DFT results

Zr3TiCo4Ge4 (Pm)
functional: DFT-LDA
density of electronic states g(E) within roughly 0.4 eV on either side of the Fermi level: 0.743 states/eV per atom

monoclinic InBi (C2/m, monoclinic)
functional: GGA-PBEsol
density of electronic states g(E) within roughly 0.4 eV on either side of the Fermi level: 0.433 states/eV per atom

TaWMo2S8 (Cm), -3.6% biaxial strain in the (100) plane
functional: MS1
density of electronic states g(E) within roughly 0.4 eV on either side of the Fermi level: 0.288 states/eV per atom

monoclinic Ta8Nb2Pd (C2/m, monoclinic), uniaxial strain ∥ [010]: -0.8%
functional: r²SCAN
density of electronic states g(E) within roughly 0.4 eV on either side of the Fermi level: 0.915 states/eV per atom
E_strained − E_unstrained: 0.586 meV atom⁻¹
σ (uniaxial, tension positive): -1.324 GPa

orthorhombic TiPdGe (Pnma, orthorhombic), (100) in-plane biaxial strain of -1%
functional: vdW-DF3-opt1
density of electronic states g(E) within roughly 0.4 eV on either side of the Fermi level: 0.466 states/eV per atom

cubic NbMn2Ga (Fm-3m, cubic), ferromagnetic (110) planes stacked antiferromagnetically
functional: GGA-PBEsol
density of electronic states g(E) within roughly 0.4 eV on either side of the Fermi level: 0.877 states/eV per atom
maximum local spin moment: 1.269 μB
energy difference ΔE with respect to the ferromagnetically initialised state: 40.47 meV per Mn atom

hexagonal Mg3Y3RhCuZn (P-62c, hexagonal)
functional: r²SCAN
density of electronic states g(E) within roughly 0.4 eV on either side of the Fermi level: 0.680 states/eV per atom
energy relative to the ordered P-6 structure: 16.35 meV atom⁻¹

cubic HfCo2Ga (Pm-3m, cubic)
functional: GGA-PBEsol
density of electronic states g(E) within roughly 0.4 eV on either side of the Fermi level: 0.638 states/eV per atom
spin polarisation near the Fermi level: 7.59 %
maximum local spin moment: 0.618 μB
spin-orbit-induced magnetic anisotropy energy (positive for an easy axis): 0.000 meV atom⁻¹
MCA energy density (+ easy axis, − easy plane): 0.000 MJ/m³
M_orb for the most magnetic atomic species: 0.030 μB

trigonal Hf3TaSe7Te (P3m1, trigonal)
functional: optB88-vdW
density of electronic states g(E) within roughly 0.4 eV on either side of the Fermi level: 0.269 states/eV per atom

tetragonal MnPt9Au2 (P4/mmm, tetragonal), (100) in-plane biaxial strain of -1.5%
functional: r²SCAN
remark: doubtful: the run may have ended in a false, metastable or unconverged electronic or spin state
density of electronic states g(E) within roughly 0.4 eV on either side of the Fermi level: 1.153 states/eV per atom
spin polarisation near the Fermi level: 3.95 %
maximum local spin moment: 0.172 μB

Mo2CoPtAl8 (R3), -3% biaxial strain in the (10-10) plane
functional: vdW-DF-cx
density of electronic states g(E) within roughly 0.4 eV on either side of the Fermi level: 0.380 states/eV per atom

cubic DyCuPb (F-43m, cubic)
functional: HSE
remark: doubtful: the cells may be in different spin or electronic states, so their differences needn't come from the stated change
density of electronic states g(E) within roughly 0.4 eV on either side of the Fermi level: 1.353 states/eV per atom
spin polarisation near the Fermi level: -91.96 %
maximum local spin moment: 4.969 μB